First-principles data

Ru(0001) slab with an ordered (2×2) overlayer of O adatoms in threefold hcp positions (¼ monolayer), surface Ru atom (bonded to H, O and 9 Ru; 1.1 Å below the adsorbate-free surface's top heavy atom; one of 2 alike) beside reacted SiH3(NEt2) (split into C4H11NSi (on O and Ru) and 2 × H (on Ru)), areal coverage of 0.99 per square nanometer | RPBE ΔSCF on r²SCAN+rVV10 geometries (remark: its lab check passed, but had no case like this; other products may be lower) | core-level Ru 3d5/2 binding energy (from the Fermi level, calibrated to one measured line): 279.94 eV | core-level Ru 3d5/2 binding-energy shift (relative to the substrate's own line): -0.06 eV